Calculated properties

tetragonal YC2 [I4/mmm] by rev-vdW-DF2 -> net magnetic moment μ 0.00 Bohr magnetons per atom
AuZn16Ge8Si8As31 [P1, triclinic] by HSE06 -> net magnetic moment μ 0.00 Bohr magnetons per atom
AgIrO3 [P-1, triclinic] by r2SCAN -> net magnetic moment μ 0.00 Bohr magnetons per atom
Zr2ZnN [C2/m] by LDA -> net magnetic moment μ 0.00 Bohr magnetons per atom